Calculated properties

[RPBE//rev-vdW-DF2] Co(CH3CH(CH3)NCHCNCH(CH3)CH3)(iPr-dad) adsorbed on Co/Si-terminated CoSi(100), iPr-dad: 1,4-diisopropyl-1,4-diazabutadiene (remark: the same calculation in rev-vdW-DF2 missed its lab check): formation energy (against Co(s), CH4(g), NH3(g) and H2(g)) = 19.09 eV
[r2SCAN] hydrogen interstitial close to the amorphous Al2O3/amorphous SiO2 interface, 2.5 Å into the amorphous Al2O3 from interface 2, bonded to 1 O at charge +1, bonded to 2 Al at charge -1 (remark: one site in one model; shallow levels aren't counted; its depth differs with its charge): stable charge with the Fermi level at the VBM of amorphous Al2O3 = 1 e, stable charge with the Fermi level at the CBM of amorphous Al2O3 = -1 e
[r2SCAN] a-In-Zn-O (cation ratio In:Zn = 5:1), In atom (bonded to 5 O; 3.08 Å from the defect) at interstitial H (charge -1; as H on metal; nearest metals In at 1.9 Å, In at 1.9 Å, Zn at 2.8 Å, Zn at 2.9 Å and In at 3.1 Å) (remark: such values missed their lab check, which had only other elements; a learned potential made the glass; usually not the lowest form at this charge; includes a lasting rearrangement of the glass): quadrupole coupling C_Q of ¹¹⁵In = 194 MHz, field-gradient asymmetry η = 0.56
[PBEsol ΔSCF on r2SCAN+rVV10 geometries] bare (100) face of TiN, Si atom (bonded to 3 H and Si) of intact adsorbed Si2H6, coverage 0.86 per nm² (remark: its lab check passed, but had no case like this): core-level Si 2p3/2 binding energy (from the Fermi level, calibrated to one measured line) = 101.03 eV
[LAK on r2SCAN geometries] a-InGaZnO4 cooled at a rate of 270 × 10¹² K/s, Zn atom (bonded to 4 O; 3.03 Å from the defect) at interstitial H (charge +1; as a hydroxyl; nearest metals In at 2.4 Å, In at 2.6 Å, Zn at 2.8 Å, Zn at 2.8 Å and Ga at 2.8 Å) (remark: such values missed their lab check; a learned potential made the glass): quadrupole coupling C_Q of ⁶⁷Zn = 25.0 MHz
[r2SCAN + spin-orbit coupling + Boltzmann transport with a constant mean free path] La3In4Ge in I4/mcm, r2SCAN structure (remark: the same calculation in r2SCAN missed its lab check; the mean Hall coefficient's sign depends on the scattering that is assumed): ordinary weak-field Hall coefficient at 295 K (negative if electron-like) (field along a) = -1.29 ×10⁻¹⁰ m³/C, ordinary weak-field Hall coefficient at 295 K (negative if electron-like) (field along c) = 5.37 ×10⁻¹⁰ m³/C, ordinary weak-field Hall coefficient at 295 K (negative if electron-like) (averaged over directions) = 0.931 ×10⁻¹⁰ m³/C
[optB86b-vdW] antiparallel bilayer of SnS2 on GaS sliding from AbbA BaC to AbbA CbA stacking, sites lettered from the bottom, anions in capitals, strained to a common lattice (remark: not checked against measurements): lattice constant = 3.628 Å, change in the electrostatic potential step (vacuum above minus below) = 11.7 mV, switchable 2D polarization (half the magnitude of the change in the vertical dipole per area) = 0.052 pC/m
[PBE0-D3(BJ) on r2SCAN+rVV10 geometries] hydrogenated amorphous SiC with 42 atomic percent hydrogen (simulated as Si40C44H60), one H2 molecule, at one cell's bottleneck, centred 1.23 Å from the nearest atom of the undisturbed glass, closest contact H to H 1.76 Å (remark: not checked against measurements; the glass is a bond-switching model): barrier to permeation (highest point of the easiest path through the glass, relative to the free gas) = 0.27 eV, barrier to diffusion (highest point of the easiest path through the glass, relative to the lowest site) = 0.41 eV
[PBE0-D3(BJ)//ωB97X-D3(BJ)] gas-phase dissociative ionization e⁻ + MgMe(OH) → MgMe⁺ + OH + 2 e⁻ (remark: not checked against measurements): thermochemical threshold energy at 0 K = 11.18 eV
[r2SCAN with HSE06 band edges] CaF2 in Fm-3m, Cl on F's site, in the growth that favours it most, with chemical potentials relative to the elements of -4.18 eV for Cl and -6.36 eV for F (remark: an unsure finite-size correction; not checked against measurements): formation energy with Fermi level at valence band top (charge +4) = -2.58 eV, formation energy with Fermi level at valence band top (charge +3) = -1.85 eV
[RPBE on r2SCAN geometries] nickel monoaluminide in Pm-3m, Rh diffusion by exchange with a vacancy, on Ni's site, paired with a vacancy of Ni (remark: not checked against measurements): solute-vacancy binding energy (positive if they attract) = 0.02 eV
[a mean-field microkinetic model on r2SCAN+rVV10//rev-vdW-DF2 (worse than guessing on published processes)] thermal ALD of RuSi on Ru/Si-terminated CsCl-type RuSi(110) from Ru(chd)(CO)3, then SiH3Cl, doses: 10 Pa for 2 s then 100 Pa for 10 s, with 5 s purges, chd: 1,3-cyclohexadiene (remark: this model missed its lab check; growth from the precursor alone may be false; the model has no sink for the precursor's carbon, so any that stays limits growth; some by-products' volatility is assumed; saturation is unsure, as dense layers rebuild the surface; no growth of RuSi, with solid C favoured; that may be false, as this functional puts deposition too far uphill; not yet steady): net Ru growth per cycle (100 °C) = 0.0091 atoms/nm², net Si growth per cycle (100 °C) = 0.00 atoms/nm²
[ωB97M-V//ωB97X-D3(BJ)] gas-phase dissociative electron attachment e⁻ + Hf(OMe)4(NHMe2) → Hf(OMe)3(NHMe2) + OCH3⁻ (remark: not checked against measurements): thermochemical threshold energy at 0 K = 3.70 eV
[HSE06-D3(BJ)//r2SCAN+rVV10] hydroxylated m-ZrO2(-111) slab carrying 4.5 bridging OH per nm², reaction Ru(tmm)(CO)3 → Ru(tmm)(CO)2* + CO (Ru(tmm)(CO)3 = tricarbonyl(trimethylenemethane)ruthenium) at a full inhibitor layer of acetic acid (bound by AcOH + OH* → C2H3O2* + H2O; 4.5 per nm²), 1.33 nm² cell (remark: not checked against measurements; from a constrained structure, not a true saddle): transition-state energy (relative to the separated reactants) = 2.87 eV, activation barrier (from the adsorbed state) = 3.64 eV, shift of the transition-state energy by the inhibitor (inhibited less uninhibited surface, each at its best site) = 2.16 eV
[PBEsol on r2SCAN geometries] hydrogen-terminated Si0.5Ge0.5 (100)-(2×1) with singly capped dimer atoms, modified by adding 0.8 × 10¹⁴ cm⁻² of HCl, recoil ejection of GeH2 from the surface, kick along the outward normal to the group GeH2 as a whole, which has 1 Ge-Si and 1 Ge-Ge bonds to the surface and whose Ge lies 1.76 Å below the highest atom, 1.22 nm² cell at 0 K (remark: not checked against measurements): frozen-atom removal energy (to take neutral GeH2 far away with every atom frozen) = 4.35 eV
[detailed balance with unit sticking on rev-vdW-DF2] HCHO adsorbed on Co/Si-terminated CoSi2(110) (remark: this method missed its lab check on binding energies): log10 of the desorption rate constant in s⁻¹ (200 °C) = -2.6, log10 of the desorption rate constant in s⁻¹ (300 °C) = 0.8, log10 of the desorption rate constant in s⁻¹ (400 °C) = 3.2
[r2SCAN] H solute at the (10-13)[1-210] STGB in hcp Ru, interstitial, 1.5 solute atoms per nm²: shortest H-Ru distance = 1.92 Å, Bader charge of the H solute = -0.20 e, expansion normal to the boundary, relative to the clean one = 0.02 Å
[r2SCAN+rVV10//PBE0-D3(BJ)] gas-phase reaction CH3N(CH3)CHO → CH3N(CH2)CHO + H (remark: not checked against measurements): reaction enthalpy at 298 K = 368.6 kJ/mol
[r2SCAN+rVV10] organosilicate glass (SiCOH) with one methyl group to each Si (modelled as Si22C22O33H66), one HCl molecule, at one cell's bottleneck, centred 1.94 Å from the nearest atom of the undisturbed glass, closest contact H to O 1.60 Å (remark: the glass is a bond-switching model; a lower path may be missing): length of the hop over the barrier = 1.3 Å, largest net move of an atom of the glass in the hop over the barrier = 3.3 Å, barrier of that single hop from its shallower side (at coarser settings) = 0.05 eV, barrier of that single hop from its deeper side (at coarser settings) = 0.48 eV
[r2SCAN] moly disilicide in I4/mmm, C11b structure, in tension along [101], other stresses relaxed: transverse strain (perpendicular to the load and to [010], at 1% tensile strain) = -0.1 %, transverse strain (perpendicular to the load and to [010], at 2.5% tensile strain) = -0.3 %, transverse strain (perpendicular to the load and to [010], at 5% tensile strain) = -0.6 %, transverse strain (perpendicular to the load and to [010], at 7.5% tensile strain) = -0.8 %, transverse strain (perpendicular to the load and to [010], at 10% tensile strain) = -1.1 %
[r2SCAN on r2SCAN+rVV10 geometries] bare (110) face of RuAl, surface Al atom (bonded to 6 Ru and 4 Al, and to Cl and W of the adsorbate; level with the adsorbate-free surface's top heavy atom) beside reacted WOCl4 (split into Cl3OW (on Al and Ru) and Cl (on Al and Ru)), coverage 1.00 per nm² (remark: other products may be lower): Bader charge of Al (ground state) = 1.96 e, Bader charge of Al (with the core hole, counting its charge) = 0.60 e
[r2SCAN] Zn/O co-substituted wurtzite GaN (4.17% of cation sites Zn, 4.17% of anion sites O), stress-free, one quasi-random Ga46Zn2N46O2 cell (remark: not checked against measurements): electromechanical coupling kt² = 1.5 %
[HSE06] N_O in amorphous In-Ga-Zn-O (In:Ga:Zn = 2:1:1), at an O site originally bonded to Ga at 1.79 Å, Zn at 1.93 Å, In at 2.08 Å (remark: a learned potential made the glass; not checked against measurements, and a related check on crystals missed; a single hole may be bound too weakly; one site in one model): effective correlation energy U = 0.51 eV
[r2SCAN on r2SCAN+rVV10 geometries] Ir(111), with a quarter layer of O in fcc hollows (2×2), F atom (in C4F5; bonded to C; F-C 1.37 Å; one of 4 alike) of reacted hexafluorobutadiene (split into F (on Ir) and C4F5 (on Ir and O)), coverage 0.98 per nm² (remark: other products may be lower): Bader charge of F (ground state) = -0.64 e, Bader charge of F (with the core hole, counting its charge) = 0.04 e, adsorbate's gain of Bader electrons with the core hole (which overstates the charge transfer) = 0.69, range of the initial-state F 1s shifts over the like atoms (highest less lowest) = 0.34 eV